First-principles data

neutral Ti atom interacting with a neutral Hf atom in vacuum, pair energy minus the sum of the isolated-atom energies, lowest state found; scalar-relativistic ωB97M-V (remark: not checked against measurements); interaction energy (0.3 Å apart) 8901.9 eV; interaction energy (0.35 Å apart) 5926.1 eV; interaction energy (0.4 Å apart) 4040.6 eV; interaction energy (0.45 Å apart) 2807.6 eV; interaction energy (0.5 Å apart) 2001.0 eV; interaction energy (0.6 Å apart) 1087.6 eV
gas-phase reaction Hf(MeCp)2(CH3)2 + cyclo[NHSiH2NHSiH2] → Hf(cyclo[NSiH2NHSiH2])(MeCp)(CH3)2 + MeCpH, second reactant: a molecular model of a silazane ring of two Si; surface modeled: silicon nitride; MeCpH: 1-methylcyclopentadiene; transition-state theory with Eckart tunneling on PW6B95-D3(BJ)//ωB97X-D3(BJ) (remark: not checked against measurements; a structure keeps a stray imaginary mode); log10 of the rate constant in cm³ molecule⁻¹ s⁻¹ (100 °C, high-pressure limit) -32.5; log10 of the rate constant in cm³ molecule⁻¹ s⁻¹ (200 °C, high-pressure limit) -29.0; log10 of the rate constant in cm³ molecule⁻¹ s⁻¹ (300 °C, high-pressure limit) -26.7; log10 of the rate constant in cm³ molecule⁻¹ s⁻¹ (400 °C, high-pressure limit) -25.0
reaction O2* → 2 O* on Ir(111) precovered with 1.9 (MeCp) per nm², supercell area of 1.61 nm²; rev-vdW-DF2 (remark: this method missed its lab check on clean surfaces' barriers); activation barrier from the adsorbed reactant 0.08 eV; reverse activation barrier from the separately adsorbed products 2.38 eV
Y-doped rocksalt Al₀.₇₅Sc₀.₂₅N with 8.33% of the cation sites substituted, zero external stress, random alloy modelled by one Al₃₂Sc₁₂Y₄N₄₈ SQS; r2SCAN+rVV10 (remark: not checked against measurements); lattice constant a 4.259 Å
solid Sc(hfac)3, hypothetical P3̄ molecular crystal with 6 formula units in the primitive cell, packing taken from the Mo analog; r2SCAN+rVV10//rev-vdW-DF2 (remark: the same calculation in rev-vdW-DF2 missed its lab check on differences between like compounds; melting and decomposition are ignored; a very soft mode may overstate the entropy and pressure); log10 of the vapor pressure in Pa (0 °C) -7.2; log10 of the vapor pressure in Pa (25 °C) -4.7; log10 of the vapor pressure in Pa (50 °C) -2.6; log10 of the vapor pressure in Pa (100 °C) 0.7; sublimation temperature at a vapor pressure of 1 Torr 399 K
XeF₂/Cu₂O(111) adsorption system with a bare substrate, coverage 0.81 per nm², reacted: split into Xe (on Cu) and 2 × F (on Cu), 2 Xe-F bonds opened; HSE06-D3//r2SCAN+rVV10 (remark: not checked against measurements; the gap nearly closes, so it's sensitive to the cell and method; distant slab atoms move, so it may depend on the cell's size; the surface is metastable, as it has a lower form); reactive adsorption energy from the gas (negative if exothermic) -4.98 eV
ScF₃ in its bulk form [Pm-3m], etch reaction ScF3(s) + 3 Hacac(g) → Sc(acac)3(g) + 3 HF(g); RPBE//r2SCAN+rVV10 (remark: only r2SCAN+rVV10 has a lab check's verdict); overall reaction energy per atom removed 2.09 eV
a Ga dangling bond (backed by three N) near the interface of Si3N4 on the polar faces of GaN, 0.6 Å into the GaN from interface 1, the Ga face, (0001), of GaN against Si3N4, total charge 0, reaction: Ga-H + H′2 → Ga-H′ + HH′; r2SCAN+rVV10 (remark: one path at one site in one model; the H2 is bound to the site; not checked against measurements); forward barrier 0.72 eV
amorphous indium gallium zinc oxide with an atomic ratio of In:Ga:Zn = 2:1:1, O atom (bonded to 2 In and 1 Ga; 2.81 Å from the defect) at interstitial H (charge +1; as a hydroxyl; nearest metals Zn at 2.5 Å, In at 2.5 Å, In at 2.6 Å, Ga at 2.7 Å and In at 3.1 Å); DFT (r2SCAN) (remark: not checked against measurements; a learned potential made the glass; without the cell's charged background, about 0.2 eV higher per unit of positive charge; with the core hole its sign may differ); initial-state O 1s binding-energy shift (relative to its element's mean in the defect-free film) 0.22 eV; initial-state O 1s binding-energy shift (relative to the same atom without the defect) -0.08 eV
amorphous Si₃N₄ surface with 4.3 NH₂ nm⁻² and 4.3 NH nm⁻², reaction N-H* + Hf(NO3)4 → N-Hf(NO3)3* + HNO3, surface cell area 1.16 nm²; rev-vdW-DF2//r2SCAN+rVV10 (remark: r2SCAN+rVV10 missed its lab check on barriers; crowded by its periodic images; its edge-sharing tetrahedra may be unusually reactive; one patch of a glass that a learned potential made; the slab has a lower form); activation barrier (from the adsorbed state) 1.03 eV; transition-state energy (relative to the separated reactants) -0.56 eV
H₃PO₄ + Ti(OH)₃(OTiF₃) = TiF₃(OP(O)(OH)₂) + Ti(OH)₄ (aqueous, forward reaction), undissociated species, c = 1 mol/L, pure H2O as implicit solvent only; ωB97M-V/C-PCM//B3LYP-D4 (remark: checked against only a few measurements); Gibbs energy of reaction at 25 °C 30.0 kJ/mol
the gas-phase reaction Al(N(CH3)2)2(hfac) → Al(N(CH3)2)(hfac) + N(CH3)2, hfac: hexafluoroacetylacetonate; a collision-limit estimate on ωB97M(2)//PBE0-D3(BJ) with Lindemann falloff (remark: not checked against measurements); log10 of an upper bound on the rate constant in s⁻¹ (300 °C, in 100 Pa of N2) -7.6